DFT (r2SCAN) gives migration of the H interstitial in divanadium nitride (V2N) (P-31m) (highest TS for 2D diffusion in the (001) plane, H coordination: 3 V) a Bader charge on H of -0.59 e and a Bader atomic volume of hydrogen of 4.2 Å^3.

optB88-vdW//r²SCAN+rVV10 predicts that the reaction Ru(CO)3(tmm·H)* + H2 → RuH(CO)3(tmm·H)* + H* (with that H on an atom that held the fragment) on methylated amorphous SiO2 (a model of SiOCH), with 2.8 Si-CH3 and 1.4 OH per nm², carrying the product of O-H* + Ru(tmm)(CO)3 → O-Ru(CO)3(tmm·H)* (1.45 nm² of surface per supercell) (remark: not checked against measurements; one patch of a glass that a learned potential made; the precursor's own reaction is doubtful; the reference surface relaxed to a lower form; the slab may have a lower form; the surface rearranged as it relaxed) has a transition-state level, with the zero of energy at the separated reactants of 1.20 eV and a reaction energy before product desorption, relative to the separated reactants of 0.23 eV.

r²SCAN+rVV10 gives EtSH adsorbed on bare Ru(0001) (coverage 0.99 per nm², reacted: split into C2H5S (on Ru) and H (on Ru), 1 S-H bond opened) (remark: this method missed its lab check; other products may be lower) a reactive adsorption energy from the gas (negative if exothermic) of -3.37 eV.

r²SCAN molecular dynamics gives a recoiling Al atom in Al2O3 (corundum structure, bonded to 6 O, 190-atom cell at 0 K, kicked along [0.05 0.95 -1 -0.04], 38° from pointing at a bonded neighbour, on a line that passes 0.8 Å from the O atom 4.3 Å ahead, one trajectory after a recoil of 17.2 eV) an E_kin of the PKA at 36.51 fs of 0.84 eV, an E_kin of the PKA at 56.94 fs of 0.77 eV, an E_kin of the PKA at 83.19 fs of 0.22 eV, an E_kin of the PKA at 120.68 fs of 0.23 eV and an E_kin of the PKA at 180.68 fs of 0.03 eV.

DFT (r2SCAN) gives a B–C defect pair (B_C–C_i) in 4H-silicon carbide (4H polytype, charge -1, Cs symmetry, atom: the defect's C, with 1 B and 3 Si as neighbours) an on-site force constant along the stiffest axis (all other atoms fixed) of 41.9 eV/Å², a second-largest eigenvalue of the single-atom Hessian (all other atoms frozen) of 39.8 eV/Å² and a lowest eigenvalue of the single-atom Hessian (all other atoms frozen) of 15.7 eV/Å².

rev-vdW-DF2 gives SiBrCl adsorbed on Si-terminated t-WSi2(112) (remark: this method missed its lab check) an E_f (vs. HCl(g), SiH4(g), HBr(g), H2(g)) of -2.46 eV.

HSE06 on r²SCAN+rVV10 geometries predicts that monoclinic (P21/c) ZrO2 with La on 6.25% of the cation sites and compensating vacancies on 1.56% of the O sites (clamped to the polar phase's (111) plane at 0% biaxial strain, in its own lowest orientation, one quasi-random Zr30La2O63 cell) (remark: not checked against measurements; the monoclinic phase is strongly distorted) has a calculated electronic band gap (counting any defect levels) of 4.89 eV.

hybrid DFT (HSE06) gives wurtzite AlN with 25% La on the cation sublattice (zero external stress, random alloy modelled by one Al36La12N48 SQS) (remark: not checked against measurements) an a lattice parameter of 3.315 Å and a c of 5.274 Å.